First-principles data

monoclinic (P21/c) Hf0.5Zr0.5O2 with Sr on 3.12% of the cation sites and compensating vacancies on 1.56% of the O sites, clamped to the polar phase's (001) plane at +1% biaxial strain, in its own lowest orientation, one quasi-random Zr16Hf15SrO63 cell | HSE06 on r²SCAN+rVV10 geometries (remark: not checked against measurements) | E_HOMO − E_HOMO(polar Pca2_1 film), anion-aligned: -0.03 eV | conduction band minimum relative to that of the polar Pca21 film (aligned at the anions): 0.22 eV
tetragonal (P42/nmc) HfO2 with Ca on 6.25% of the cation sites and compensating vacancies on 3.12% of the O sites, clamped to the polar phase's (111) plane at -2% biaxial strain, in its own lowest orientation, one quasi-random Hf30Ca2O62 cell | HSE06 on r²SCAN+rVV10 geometries (remark: not checked against measurements; the tetragonal cell is distorted, and is tetragonal only on average) | E_HOMO − E_HOMO(polar Pca2_1 film), anion-aligned: 0.04 eV | conduction band minimum relative to that of the polar Pca21 film (aligned at the anions): 0.59 eV